Q: What does r2SCAN give for Co5 Pt4 (I4/mmm, No. 139)?
A: The real part of the dielectric function at 633 nm is -12 and the ε_2 at 633 nm is 26.

Task: estimate the r2SCAN result for Pd9 Sb1 Zr2 (P4/mmm, No. 123).
Answer: real part of the dielectric function at 633 nm 14 and ε_2 at 633 nm 30

Task: estimate the r2SCAN+rVV10 result for BaCaRh2Si2 (P4mm).
Answer: real part of the dielectric function at 633 nm 0.32 and ε_2 at 633 nm 12

Task: estimate the r2SCAN result for Bi2 Ca1 Pd9 (P4/mmm, No. 123).
Answer: real part of the dielectric function at 633 nm -3.0 and ε_2 at 633 nm 31

Task: estimate the r2SCAN result for Sc2NiGe (P21/m).
Answer: real part of the dielectric function at 633 nm 0.34 and ε_2 at 633 nm 19

Task: estimate the r2SCAN result for Ni12 Sn3 V1 (P4/mmm, No. 123).
Answer: real part of the dielectric function at 633 nm -11 and ε_2 at 633 nm 26

Q: What does r2SCAN give for In2 Ir3 Ta1 (P4/mmm, No. 123)?
A: The real part of the dielectric function at 633 nm is -2.5 and the ε_2 at 633 nm is 17.

Q: What does r2SCAN give for Al1 Ge1 (Cm, No. 8)?
A: The real part of the dielectric function at 633 nm is 2.9 and the ε_2 at 633 nm is 21.

Q: What does r2SCAN give for Sr2MgIr3Sb4 (P-4m2)?
A: The real part of the dielectric function at 633 nm is -2.2 and the ε_2 at 633 nm is 8.2.

Q: What does r2SCAN give for Ba5 In3 Sr1 (P6₃/mcm, No. 193)?
A: The real part of the dielectric function at 633 nm is -3.2 and the ε_2 at 633 nm is 12.

Q: What does r2SCAN give for Au1 La2 Pd1 (Pmc2₁, No. 26)?
A: The real part of the dielectric function at 633 nm is -2.0 and the ε_2 at 633 nm is 15.

Task: estimate the r2SCAN result for Au3 Pd4 Zn2 (C2/m, No. 12).
Answer: real part of the dielectric function at 633 nm -7.0 and ε_2 at 633 nm 16